rev-vdW-DF2 predicts that Ir(CH$_2$CHCH$_2$)$_3$* dissociation to Ir(CH$_2$CHCH$_2$)$_2$(CH$_2$CCH$_2$)* + H* on CH$_2$CHCH$_2$/Ir(111) with 1.9 CH$_2$CHCH$_2$ species/nm² (supercell area of 1.61 nm²) (remark: this method missed its lab check on clean surfaces' barriers) has an activation barrier from the adsorbed reactant of 0.37 eV.
r²SCAN+rVV10//rev-vdW-DF2 gives the reaction Rh(acac)(cod)* → Rh(acac)* + cod* on Rh(211) precovered with 1.1 acac per nm² (1.78 nm² cell, acac: acetylacetonate, cod: 1,5-cyclooctadiene) (remark: the same calculation in rev-vdW-DF2 missed its lab check on clean surfaces' barriers; the barrier may be far too high, as the path may not begin at the reactant's lowest pose; close to its periodic image, so may depend on the cell's size; DFT didn't follow the whole path; the slab's lower magnetic state isn't used) an activation barrier from the adsorbed reactant of 1.25 eV and an energy of the transition state relative to the gas-phase reactant of -2.95 eV.
r²SCAN+rVV10//rev-vdW-DF2 gives the reaction Al(N(CH3)2)2(Cp)* → Al(N(CH3)2)(Cp)* + N(CH3)2* on Al-terminated D023-ZrAl3(110) (remark: the same calculation in rev-vdW-DF2 missed its lab check) an activation barrier from the adsorbed reactant of 0.51 eV and an energy of the transition state relative to the gas-phase reactant of -2.69 eV.
rev-vdW-DF2 gives the decomposition of surface-bound Al(CH$_3$)$_2$ to surface-bound Al(CH$_3$) and CH$_3$ on aluminum-terminated NiAl(100) (remark: this method missed its lab check) an activation barrier from the adsorbed reactant of 0.06 eV.
r²SCAN+rVV10//rev-vdW-DF2 predicts that the reaction Ti(N(CH3)2)2Cl2* → Ti(N(CH3)2)Cl2* + N(CH3)2* on Si/Ti-terminated C54-TiSi2(131) (axes a < b < c) (remark: the same calculation in rev-vdW-DF2 missed its lab check; it probably has a faster way to split) has an activation barrier from the adsorbed reactant of 0.48 eV and an energy of the transition state relative to the gas-phase reactant of -3.08 eV.
optB88-vdW//rev-vdW-DF2 predicts that H$_2$* dissociation to 2 H* on Al$_3$Sc(111) (Al/Sc termination, 6.0 I/nm² precoverage) (supercell area of 1.16 nm²) (remark: the same calculation in rev-vdW-DF2 missed its lab check on clean surfaces' barriers) has an activation barrier from the adsorbed reactant of 0.53 eV, a reverse activation barrier from the separately adsorbed products of 1.08 eV and an energy of the transition state relative to the gas-phase reactant of 0.47 eV.
rev-vdW-DF2 predicts that the reaction H2O2* → 2 OH* on Mo(110) precovered with 4.5 N(CH3)2 per nm² (1.12 nm² cell) (remark: this method missed its lab check on clean surfaces' barriers; the layer rearranges into a higher form than its reference, and a lower one may exist; only an estimate, as no saddle converged; the top lies below the separated reactants or products) has an activation barrier from the adsorbed reactant of -0.05 eV and a reverse activation barrier from the separately adsorbed products of 5.12 eV.
RPBE//rev-vdW-DF2 gives the reaction CH2NCCH* → CHCN* + CH2* on Al/Cu-terminated η2-CuAl(001) (axes b < c < a) an activation barrier from the adsorbed reactant of 1.25 eV and an energy of the transition state relative to the gas-phase reactant of -1.34 eV.
rev-vdW-DF2 gives the reaction Ru(C2H5)Cp(CO)2* → Ru(CH3CH)Cp(CO)2* + H* on Ru(10-11) (remark: this method missed its lab check; the barrier may be far too high, as the path may not begin at the reactant's lowest pose) an activation barrier from the adsorbed reactant of 0.63 eV.
optB88-vdW//rev-vdW-DF2 gives breakdown of SiFCH$_3$ already adsorbed on Co/Si-terminated CoSi$_2$(110) into CH$_3$* and SiF* (remark: the same calculation in rev-vdW-DF2 missed its lab check) an activation barrier from the adsorbed reactant of 1.02 eV.
optB88-vdW//rev-vdW-DF2 predicts that the reaction (Cp)* → cyclo[CCHCHCHCH]* + H* on Mo/Si-terminated tetragonal MoSi2(110) (remark: the same calculation in rev-vdW-DF2 missed its lab check) has an activation barrier from the adsorbed reactant of 0.95 eV.
rev-vdW-DF2 gives the reaction WCl5* → WCl4* + Cl* on Si-terminated tetragonal WSi2(112) precovered with 7.2 H per nm² (1.24 nm² cell) (remark: this method missed its lab check on clean surfaces' barriers; the layer rearranges into a higher form than its reference, and a lower one may exist; the surface itself rearranges) an activation barrier from the adsorbed reactant of 0.54 eV.
r²SCAN+rVV10//rev-vdW-DF2 predicts that the dissociation of adsorbed MoO$_2$Cl$_2$ into adsorbed MoOCl$_2$ and O on the Mo-covered, Si-terminated Mo$_3$Si(110) surface (17.7 Mo nm⁻²) (supercell area of 1.35 nm²) (remark: the same calculation in rev-vdW-DF2 missed its lab check on clean surfaces' barriers; an adsorbed state may be short-lived; it may split as it lands; the barrier may be far too high, as the path may not begin at the reactant's lowest pose) has an activation barrier from the adsorbed reactant of 0.52 eV.
r²SCAN+rVV10//rev-vdW-DF2 gives the Br-loss step SiBr$_2$I* → SiBrI* + Br* on the ScSi(010) slab (Sc/Si-terminated, bulk cell edges c < a < b) (remark: the same calculation in rev-vdW-DF2 missed its lab check; further bonds break past the saddle) an activation barrier from the adsorbed reactant of 0.06 eV.
RPBE//rev-vdW-DF2 predicts that the reaction CuO(Cp)* → CuO* + (Cp)* on Cu(111) has an activation barrier from the adsorbed reactant of 0.80 eV.
optB88-vdW//rev-vdW-DF2 gives the dissociation of adsorbed RuO$_2$ into adsorbed RuO and O on the Al/Ru-terminated RuAl(110) surface (remark: the same calculation in rev-vdW-DF2 missed its lab check) an activation barrier from the adsorbed reactant of 0.30 eV and an energy of the transition state relative to the gas-phase reactant of -5.01 eV.
rev-vdW-DF2 predicts that the reaction Ir(CO)2* → Ir(CO)* + CO* on Si-terminated IrSi(011) (axes b < a < c) precovered with 15.3 Si per nm² (supercell area of 1.57 nm²) (remark: this method missed its lab check on clean surfaces' barriers; the surface itself rearranges; the layer rearranges into a lower form than its reference; an adsorbed state may be short-lived; the barrier may be too high, as the path starts above the reactants' lowest state; the layer is metastable) has an activation barrier from the adsorbed reactant of 0.93 eV and a reverse activation barrier from the separately adsorbed products of 0.72 eV.
rev-vdW-DF2 predicts that the reaction Si3H8* → SiH3SiH2* + SiH3* on Si-terminated NbSi2(10-12) precovered with 7.8 CH3 per nm² (1.53 nm² cell) (remark: this method missed its lab check on clean surfaces' barriers; the surface itself rearranges; it may split as it lands; the saddle has no imaginary mode on a rigid slab; the layer rearranges into a higher form than its reference, and a lower one may exist; may include a further rebuilding of the surface; further bonds break past the saddle) has an activation barrier from the adsorbed reactant of 1.09 eV.
optB88-vdW//rev-vdW-DF2 predicts that the decomposition of surface-bound Rh(CH$_2$CHCH$_2$)(CO)$_2$ to surface-bound Rh(CH$_2$CCH$_2$)(CO)$_2$ and H on Si-terminated MnP-type RhSi(011) (b < a < c) bearing a Rh precoverage of 20.2 per nm² (supercell area of 1.58 nm²) (remark: the same calculation in rev-vdW-DF2 missed its lab check on clean surfaces' barriers; an adsorbed state may be short-lived; it may split as it lands; the surface itself rearranges) has an activation barrier from the adsorbed reactant of 0.91 eV.
r²SCAN+rVV10//rev-vdW-DF2 gives dissociation of surface-bound cyclo[CH$_2$CH$_2$CH$_2$CHCH] into cyclo[CH$_2$CH$_2$CHCHCH]* and H* on Ni$_2$Al$_3$(10-11) terminated by Al (remark: the same calculation in rev-vdW-DF2 missed its lab check) an activation barrier from the adsorbed reactant of 1.02 eV and an energy of the transition state relative to the gas-phase reactant of -0.69 eV.
r²SCAN+rVV10//rev-vdW-DF2 predicts that the reaction ZrCpCl* → Zr(Cp)* + Cl* on Si-terminated ZrSi2(021) (axes c < a < b) (remark: the same calculation in rev-vdW-DF2 missed its lab check) has an activation barrier from the adsorbed reactant of 0.70 eV.
r²SCAN+rVV10//rev-vdW-DF2 predicts that the reaction Al(C2H5)3* → Al(C2H5)2* + C2H5* on Al-terminated γ-TiAl(110) precovered with 17.5 F per nm² (supercell area of 1.37 nm²) (remark: the same calculation in rev-vdW-DF2 missed its lab check on clean surfaces' barriers; the surface itself rearranges; the layer has a lower arrangement that the search missed; the barrier may be too high, as the path starts above the reactants' lowest state; the search may have missed a lower arrangement of the layer; may include a further rebuilding of the surface; the slab's lower magnetic state isn't used) has an activation barrier from the adsorbed reactant of 0.64 eV.
optB88-vdW//rev-vdW-DF2 gives the reaction AlH3(N(CH3)3)* → AlH2(N(CH3)3)* + H* on Al/Rh-terminated RhAl(110) precovered with 11.9 F per nm² (supercell area of 1.01 nm²) (remark: the same calculation in rev-vdW-DF2 missed its lab check on clean surfaces' barriers; the surface itself rearranges; the layer rearranges into a lower form than its reference; an adsorbed state may be short-lived; it may split as it lands; the layer has a lower arrangement that the search missed; the saddle has no imaginary mode on a rigid slab; counts from the reactant's rearranged layer; may include a further rebuilding of the surface; the saddle is mainly another motion than the bond's breaking) an activation barrier from the adsorbed reactant of 0.25 eV.